First-principles data

(101) surface of α-cristobalite SiO2 with an areal chlorine density of 4.9 nm⁻², (dimethylamino)trimethylsilane adsorbed, 1.63 nm² supercell | ωB97M-V//r²SCAN+rVV10 (remark: not checked against measurements) | molecular adsorption energy (negative if bound) -0.46 eV
W(110) (clean surface), bis(cyclopentadienyl)dihydridomolybdenum adsorbed on a full inhibitor layer of bis(dimethylamino)dimethylsilane (bound by SiMe2(NMe2)2 → SiC4H12N* + C2H6N*; 1.3 per nm²), 1.48 nm² supercell | r²SCAN+rVV10 (remark: not checked against measurements) | molecular adsorption energy (negative if bound) -0.69 eV
Ru(0001) (clean surface), tetrakis(dimethylamido)hafnium adsorbed on a full inhibitor layer of isopropanol (bound by iPrOH → C3H7O* + ½ H2; 3.8 per nm²), 1.57 nm² supercell | rev-vdW-DF2//r²SCAN+rVV10 (remark: not checked against measurements) | molecular adsorption energy (negative if bound) -0.50 eV
amorphous Si3N4, surface groups: 4.3 NH2/nm² + 4.3 NH/nm², Mo(CO)6 adsorbed on a full inhibitor layer of methanesulfonic acid (bound by MeSO3H + NH2* → CH3SO3* + NH3; 3.4 per nm²), less one molecule per cell,, 1.16 nm² supercell | optB88-vdW//r²SCAN+rVV10 (remark: not checked against measurements; one patch of a glass that a learned potential made; the slab has a lower form) | molecular adsorption energy (negative if bound) -0.86 eV
non-crystalline Al2O3 with 7.2 surface OH groups per square nanometer, SiH2Cl2 adsorbed, 1.11 nm² supercell | HSE06-D3(BJ)//r²SCAN+rVV10 (remark: not checked against measurements; includes a surface proton's move; one patch of a glass that a learned potential made; the slab has a lower form) | molecular adsorption energy (negative if bound) -1.24 eV
Cu(111) (clean surface), tetrakis(dimethylamido)hafnium adsorbed on a full inhibitor layer of methanethiol (bound by MeSH → CH3S* + ½ H2; 6.1 per nm²), less one molecule per cell,, 1.48 nm² supercell | r²SCAN+rVV10 (remark: not checked against measurements; the inhibitors move aside, over an unknown barrier) | molecular adsorption energy (negative if bound) -0.79 eV